With HSE06 hybrid DFT, we obtain for Ni substituting for Cu (Ni_Cu) (next to 4 Al and 8 Cu) in Al4Cu5 (I4/mmm, no. 139) (1 of 15 replaced) a density of states within about 0.4 eV of the Fermi energy of 0.208 states/eV per atom.